DFT results

formula, space group, case, functional, remark, fraction of the adsorbate-free film's ballistic conductance along the same lattice direction
cubic ScAl3, Pm-3m, "freestanding 0.71-nm-thick (111)-oriented thin film, 3 atomic planes, ordered array of 3.5 Cl adatoms per nm² on the upper surface, at 300 K, current flow in the [1-21] direction", r²SCAN, not checked against measurements; for the clean film: very sensitive to the Fermi level, 1.12
tetragonal NbAs, I4_1md, "freestanding 0.69-nm-thick (100)-oriented thin film, 4 atomic planes, ordered array of 2.4 Cl adatoms per nm² on the upper surface, at 300 K, current flow in the [010] direction", RPBE on rescaled r²SCAN geometries, not checked against measurements; a slightly lower magnetic state may exist; for the clean film: a slightly lower magnetic state may exist, 0.706
hexagonal Co, P6_3/mmc, "freestanding 1.19-nm-thick (0001)-oriented thin film, 6 atomic planes, ordered array of 9.6 F adatoms per nm² on the upper surface, at 300 K, current flow in the [1-100] direction", RPBE on rescaled PBEsol geometries, not checked against measurements; for the clean film: a lower magnetic state may have been missed, 0.890
hexagonal TaN, P-6m2, "freestanding 1.3-nm-thick (0001)-oriented thin film, thickness 9 atomic layers, two Ta-terminated surfaces, plus an ordered top-side F adlayer, areal density 6.7 at./nm², T = 300 K, I ∥ [1-100]", PBEsol on rescaled r²SCAN geometries, not checked against measurements; a slightly lower magnetic state may exist; for the clean film: functionals differ widely on its moments, 0.626